Calculated properties

When HfNb2Se5Te (Cm) is calculated with r2SCAN+rVV10, the lowest ω_opt(Γ) (< 0 if imaginary) is 46.98 cm-1.

We ran r2SCAN on KNa2Hg3SbP (R3m) (on the lattice of KNa2Au3SbP) and found that its lowest ω_opt(Γ) (< 0 if imaginary) is -95.39 cm-1.

When InAlBP3 (Pmn21) is calculated with PBEsol, the hole effective mass (harmonic mean over directions) is 0.286 m0, the modulus of rigidity (Hill average) is 52.48 GPa, the polycrystalline Young's modulus (Hill) is 132.1 GPa, the Voigt-Reuss-Hill Poisson ratio ν_VRH is 0.259 and the Vickers hardness predicted by an empirical model is 7.924 GPa.

We ran HSE06 on LiCu2VSe3S (Cm) and found that its largest normal-mode wavenumber at the simulation cell's Brillouin-zone center is 466.4 cm-1 and its ΔE_mix vs. P-42m LiCu2VSe4 and P-42m LiCu2VS4 is -1.493 meV/atom.

When ordered ZnS0.2Se0.8 (I-4) is calculated with PET-OMat-S (machine-learned potential), the second-order elastic constant C44 is 39.20 GPa, the Voigt-Reuss-Hill Poisson ratio ν_VRH is 0.288, the aggregate compressional wave velocity V_P is 4.442 km/s, the S-wave velocity of the polycrystalline material is 2.425 km/s and the Debye temperature from elastic wave velocities is 283.6 K.

When D019 Fe3Sn (P63/mmc) (+3.6% shear strain between [11-20] and [0001]) is calculated with HISS, the DOS near E_F (about ±0.2 eV) is 0.295 states/eV per atom, the spin polarization near the Fermi level is -24.75 %, the largest single-site spin moment (m_max) is 3.121 μ_B, the energy difference ΔE with respect to the unstrained lattice is -45.94 meV/atom and the shear stress is 2.498 GPa. When unstrained Fe3Sn (D0_19, P63/mmc) is measured, the ordered moment is 2.27 μB (for Fe, 77 K).

When Cs2GaF5 (P4/mmm) is calculated with HISS, the V/N is 22 Å3/atom.

We ran PET-OMAD-S (machine-learned potential) on Ba4Zn (I4/mmm) and found that its V/N is 47 Å3/atom.